DFT results

unpassivated, adsorbate-free Si(001) surface, 2×1, reaction SiH4(g) → SiH3* + H* (dissociative adsorption) at the two atoms of one dimer (bare Si and bare Si), periodic surface cell, 2.36 nm² by transition-state theory on rev-vdW-DF2//r2SCAN+rVV10 (remark: r2SCAN+rVV10 missed its lab check on barriers) => log10 of the rate of crossing the barrier in s⁻¹ (from the gas at 1 Torr, per free site, 400 °C) 2.8, log10 of the rate of crossing the barrier in s⁻¹ (from the gas at 1 Torr, per free site, 600 °C) 2.9, log10 of the rate of crossing the barrier in s⁻¹ (from the gas at 1 Torr, per free site, 800 °C) 3.0, log10 of the rate of crossing the barrier in s⁻¹ (from the gas at 1 Torr, per free site, 1000 °C) 3.1, log10 of the rate constant of crossing the barrier in s⁻¹ (from the adsorbed state, 400 °C) 9.8, log10 of the rate constant of crossing the barrier in s⁻¹ (from the adsorbed state, 600 °C) 10.3
4H-SiC(0001) with one OH bonded to every surface silicon atom, etch step (*C)3Si(OH) + HF(g) → (*C)3SiF + H2O(g) (HF replacing OH), supercell cross-section 0.98 nm² by transition-state theory on rev-vdW-DF2//r2SCAN+rVV10 (remark: r2SCAN+rVV10 missed its lab check on barriers; on the hexagonally stacked one of this polytype's two terraces) => log10 of the rate of crossing the barrier in s⁻¹ (from the gas at 1 Torr, per free site, 25 °C) -16.1, log10 of the rate of crossing the barrier in s⁻¹ (from the gas at 1 Torr, per free site, 250 °C) -8.4, log10 of the rate of crossing the barrier in s⁻¹ (from the gas at 1 Torr, per free site, 600 °C) -4.3, log10 of the rate constant of crossing the barrier in s⁻¹ (from the adsorbed state, 25 °C) -13.5, log10 of the rate constant of crossing the barrier in s⁻¹ (from the adsorbed state, 250 °C) -2.5, log10 of the rate constant of crossing the barrier in s⁻¹ (from the adsorbed state, 600 °C) 3.3
Si0.5Ge0.5(100)-(2×1) with one Cl per dimer atom, etch step Cl2(g) → Cl (held as an anion, near the surface but with no covalent bond to it) + Cl (on the site's own Si and its neighbour Ge), with the surface's Si-Ge (the named bond) parted (the first reaction of Cl2 near the Si-Ge dimer bond of (*Ge)(*GeCl)(*Si)SiCl), 1.22 nm^2 surface supercell by transition-state theory on HSE06-D3(BJ)//r2SCAN+rVV10 (remark: r2SCAN+rVV10 missed its lab check on barriers; another bond may react more easily; one random arrangement of the alloy) => log10 of the rate of crossing the barrier in s⁻¹ (from the gas at 1 Torr, per free site, 25 °C) -6.4, log10 of the rate of crossing the barrier in s⁻¹ (from the gas at 1 Torr, per free site, 250 °C) -2.6, log10 of the rate of crossing the barrier in s⁻¹ (from the gas at 1 Torr, per free site, 600 °C) -0.4, log10 of the rate constant of crossing the barrier in s⁻¹ (from the adsorbed state, 25 °C) 0.3, log10 of the rate constant of crossing the barrier in s⁻¹ (from the adsorbed state, 250 °C) 5.2
alpha-cristobalite SiO2 (101) surface, single silanol coverage 4.9 /nm², reaction O-MoCl4* + BH3 → O-MoHCl3* + BH2Cl (ligand swap with a co-reactant; following O-H* + MoCl5 → O-MoCl4* + HCl; the grafted Mo is bonded to one O of the surface), periodic surface cell, 1.63 nm² by transition-state theory on r2SCAN+rVV10 (remark: not checked against measurements; the products lie above the transition state) => log10 of the rate of crossing the barrier in s⁻¹ (from the gas at 1 Torr, per free site, 300 °C) 4.9, log10 of the rate of crossing the barrier in s⁻¹ (from the gas at 1 Torr, per free site, 400 °C) 4.6, log10 of the rate constant of crossing the barrier in s⁻¹ (from the adsorbed state, 100 °C) 4.8, log10 of the rate constant of crossing the barrier in s⁻¹ (from the adsorbed state, 200 °C) 6.7, log10 of the rate constant of crossing the barrier in s⁻¹ (from the adsorbed state, 300 °C) 8.0, log10 of the rate constant of crossing the barrier in s⁻¹ (from the adsorbed state, 400 °C) 8.9
clean 2×1-reconstructed Si(001) surface with one Sn impurity just beneath the reaction site, reaction Si2H6(g) → Si2H5* + H* (dissociative adsorption) at the two atoms of one dimer (bare Si and bare Si), periodic surface cell, 2.36 nm² by transition-state theory on HSE06-D3(BJ)//r2SCAN+rVV10 (remark: r2SCAN+rVV10 missed its lab check on barriers) => log10 of the rate of crossing the barrier in s⁻¹ (from the gas at 1 Torr, per free site, 600 °C) 4.3, log10 of the rate of crossing the barrier in s⁻¹ (from the gas at 1 Torr, per free site, 800 °C) 3.9, log10 of the rate of crossing the barrier in s⁻¹ (from the gas at 1 Torr, per free site, 1000 °C) 3.6, log10 of the rate constant of crossing the barrier in s⁻¹ (from the adsorbed state, 400 °C) 10.3, log10 of the rate constant of crossing the barrier in s⁻¹ (from the adsorbed state, 600 °C) 10.7, log10 of the rate constant of crossing the barrier in s⁻¹ (from the adsorbed state, 800 °C) 11.0
amorphous Si2N2O with surface concentrations [NH2] = 1.7 nm⁻², [OH] = 3.4 nm⁻² and [NH] = 3.4 nm⁻², etch step (*NH)2(*O)Si(OH) + HF(g) → (*NH)(*O)SiF(OH) + *NH2 (HF breaking the Si-N back bond, with a neighbouring group of the surface as the proton's relay), 1.18 nm² slab cell, reaction at the Si with starting bonds of 1.62 and 1.66 Å to O and 1.70 and 1.73 Å to N, of which the 1.70 Å one is cleaved by transition-state theory on RPBE//r2SCAN+rVV10 (remark: r2SCAN+rVV10 missed its lab check on barriers; a higher saddle may lie on the way; its edge-sharing tetrahedra may be unusually reactive; one patch of a glass that a learned potential made; one site of one small amorphous model; the surface is metastable, as it has a lower form) => log10 of the rate of crossing the barrier in s⁻¹ (from the gas at 1 Torr, per free site, 250 °C) -7.9, log10 of the rate of crossing the barrier in s⁻¹ (from the gas at 1 Torr, per free site, 600 °C) -3.8, log10 of the rate constant of crossing the barrier in s⁻¹ (from the adsorbed state, 25 °C) -11.9, log10 of the rate constant of crossing the barrier in s⁻¹ (from the adsorbed state, 250 °C) -1.4, log10 of the rate constant of crossing the barrier in s⁻¹ (from the adsorbed state, 600 °C) 4.1
otherwise H-covered InN(0001), reaction Al(CH3)3(g) + NH2* → NH(Al(CH3)2)* + CH4(g) (exchange with a surface group; the two bonds swap partners) at a surface In atom, H on three top atoms in four, a neighbouring In bears H, 1.30 nm² cell by transition-state theory on r2SCAN+rVV10 (remark: not checked against measurements; other bonds change too; the surface rearranged as it relaxed) => log10 of the rate of crossing the barrier in s⁻¹ (from the gas at 1 Torr, per free site, 400 °C) 2.2, log10 of the rate of crossing the barrier in s⁻¹ (from the gas at 1 Torr, per free site, 550 °C) 1.9, log10 of the rate of crossing the barrier in s⁻¹ (from the gas at 1 Torr, per free site, 700 °C) 1.7
F-covered monoclinic HfO2(-111), 18.3 F atoms/nm², ligand transfer F* + SOCl2 → Cl* + SOFCl, which hands Cl to a top Hf atom (originally bonded to 5 F and 3 O), 1.31 nm^2 surface supercell by transition-state theory on r2SCAN+rVV10 (remark: this method missed its lab check on barriers; a higher saddle may lie on the way; other bonds change too; the barrier may be largely the molecule's release from another site; the products lie above the transition state; the starting site has a lower form; the surface is metastable, as it has a lower form) => log10 of the rate of crossing the barrier in s⁻¹ (from the gas at 1 Torr, per free site, 150 °C) -3.0, log10 of the rate of crossing the barrier in s⁻¹ (from the gas at 1 Torr, per free site, 250 °C) -2.2, log10 of the rate of crossing the barrier in s⁻¹ (from the gas at 1 Torr, per free site, 350 °C) -1.7, log10 of the rate constant of crossing the barrier in s⁻¹ (from the adsorbed state, 150 °C) 1.7, log10 of the rate constant of crossing the barrier in s⁻¹ (from the adsorbed state, 250 °C) 3.9, log10 of the rate constant of crossing the barrier in s⁻¹ (from the adsorbed state, 350 °C) 5.4
bare Cu(111) surface, etch step NF3(g) → F (on 3 Cu) + NF2 (on 1 Cu) (NF3 breaking its N-F bond), 0.88 nm^2 surface supercell by transition-state theory on r2SCAN+rVV10 (remark: not checked against measurements; a structure isn't fully relaxed) => log10 of the rate of crossing the barrier in s⁻¹ (from the gas at 1 Torr, per free site, 25 °C) 1.1, log10 of the rate of crossing the barrier in s⁻¹ (from the gas at 1 Torr, per free site, 250 °C) 1.8, log10 of the rate of crossing the barrier in s⁻¹ (from the gas at 1 Torr, per free site, 600 °C) 2.4, log10 of the rate constant of crossing the barrier in s⁻¹ (from the adsorbed state, 25 °C) 8.2, log10 of the rate constant of crossing the barrier in s⁻¹ (from the adsorbed state, 250 °C) 10.1
otherwise H-terminated diamond (111) surface, reaction C2H2(g) → C2H2* (addition to dangling bonds; one C atom bonds to each site) at two neighbouring top atoms (bare C and bare C), periodic surface cell, 0.88 nm² by transition-state theory on rev-vdW-DF2//r2SCAN+rVV10 (remark: r2SCAN+rVV10 missed its lab check on barriers; a spin crossing wasn't calculated; a structure isn't fully relaxed; its electronic state is in doubt) => log10 of the rate of crossing the barrier in s⁻¹ (from the gas at 1 Torr, per free site, 900 °C) 4.7, log10 of the rate of crossing the barrier in s⁻¹ (from the gas at 1 Torr, per free site, 1100 °C) 4.6
β-Si3N4(0001) surface with 6.0 NH2/nm² and 6.0 NH/nm², reaction N-SiH2I* + NH2 → N-SiHI* + NH3 (hydrogen abstraction by a radical; following N-H* + SiH2I2 → N-SiH2I* + HI; the grafted Si is bonded to one NH of the surface), slab area 1.50 nm² per cell by transition-state theory on HSE06-D3(BJ)//r2SCAN+rVV10 with a CCSD(T) cluster correction (remark: not checked against measurements) => log10 of the rate of crossing the barrier in s⁻¹ (from the gas at 1 Torr, per free site, 100 °C) 2.4, log10 of the rate of crossing the barrier in s⁻¹ (from the gas at 1 Torr, per free site, 200 °C) 2.6, log10 of the rate of crossing the barrier in s⁻¹ (from the gas at 1 Torr, per free site, 300 °C) 2.8, log10 of the rate of crossing the barrier in s⁻¹ (from the gas at 1 Torr, per free site, 400 °C) 2.9, log10 of the rate constant of crossing the barrier in s⁻¹ (from the adsorbed state, 100 °C) 8.8, log10 of the rate constant of crossing the barrier in s⁻¹ (from the adsorbed state, 200 °C) 9.4
hydroxylated (111) surface of bixbyite-type In2O3, bearing 3.4 bridging OH groups per square nanometre, reaction O-GaMe2* + H2O → O-GaMe(OH)* + CH4 (co-reactant's ligand exchange; following O-H* + GaMe3 → O-GaMe2* + CH4; the grafted Ga is bonded to one O and one OH of the surface), periodic surface cell, 1.78 nm² by transition-state theory on HSE06-D3(BJ)//r2SCAN+rVV10 (remark: r2SCAN+rVV10 missed its lab check on barriers; the barrier may be largely the molecule's release from another site) => log10 of the rate of crossing the barrier in s⁻¹ (from the gas at 1 Torr, per free site, 200 °C) -2.0, log10 of the rate of crossing the barrier in s⁻¹ (from the gas at 1 Torr, per free site, 300 °C) -1.2, log10 of the rate of crossing the barrier in s⁻¹ (from the gas at 1 Torr, per free site, 400 °C) -0.6, log10 of the rate constant of crossing the barrier in s⁻¹ (from the adsorbed state, 100 °C) -4.6, log10 of the rate constant of crossing the barrier in s⁻¹ (from the adsorbed state, 200 °C) -0.7, log10 of the rate constant of crossing the barrier in s⁻¹ (from the adsorbed state, 300 °C) 1.8
Ge(100)-(2×1), with one H on each dimer atom, reaction Ge-H* + WF6 → Ge-WF5* + HF (ligand exchange on a hydrogen-ended surface), 1.28 nm² cell by transition-state theory on r2SCAN+rVV10 (remark: not checked against measurements) => log10 of the rate of crossing the barrier in s⁻¹ (from the gas at 1 Torr, per free site, 100 °C) -15.3, log10 of the rate of crossing the barrier in s⁻¹ (from the gas at 1 Torr, per free site, 200 °C) -11.7, log10 of the rate of crossing the barrier in s⁻¹ (from the gas at 1 Torr, per free site, 300 °C) -9.4, log10 of the rate of crossing the barrier in s⁻¹ (from the gas at 1 Torr, per free site, 400 °C) -7.7, log10 of the rate constant of crossing the barrier in s⁻¹ (from the adsorbed state, 100 °C) -8.9, log10 of the rate constant of crossing the barrier in s⁻¹ (from the adsorbed state, 200 °C) -4.5
H/GaN(0001), with the reaction site excluded from the H coverage, reaction NH3(g) + CH3* → NH2* + CH4(g) (exchange with a surface group; the molecule's H atom bonds to the surface group's C atom, and the rest of the molecule stays on the surface) at a surface B atom next to Ga, 75% H coverage of the top-layer atoms, H bonded to a neighbouring Ga, lateral cell area 1.05 nm² by transition-state theory on HSE06-D3(BJ)//r2SCAN+rVV10 (remark: not checked against measurements) => log10 of the rate of crossing the barrier in s⁻¹ (from the gas at 1 Torr, per free site, 700 °C) 1.9, log10 of the rate of crossing the barrier in s⁻¹ (from the gas at 1 Torr, per free site, 900 °C) 2.1, log10 of the rate of crossing the barrier in s⁻¹ (from the gas at 1 Torr, per free site, 1100 °C) 2.3, log10 of the rate constant of crossing the barrier in s⁻¹ (from the adsorbed state, 700 °C) 3.2, log10 of the rate constant of crossing the barrier in s⁻¹ (from the adsorbed state, 900 °C) 4.9, log10 of the rate constant of crossing the barrier in s⁻¹ (from the adsorbed state, 1100 °C) 6.1
GaP(001)-2×2:H, reaction PH3(g) + H* → PH2* + H2(g) (exchange with a surface group; the molecule's H atom bonds to the surface group's H atom, and the rest of the molecule stays on the surface) at a surface P atom, each dimer carrying one hydrogen atom, supercell area 1.18 nm² by transition-state theory on RPBE//r2SCAN+rVV10 (remark: not checked against measurements) => log10 of the rate of crossing the barrier in s⁻¹ (from the gas at 1 Torr, per free site, 400 °C) -12.6, log10 of the rate of crossing the barrier in s⁻¹ (from the gas at 1 Torr, per free site, 550 °C) -9.9, log10 of the rate of crossing the barrier in s⁻¹ (from the gas at 1 Torr, per free site, 700 °C) -7.9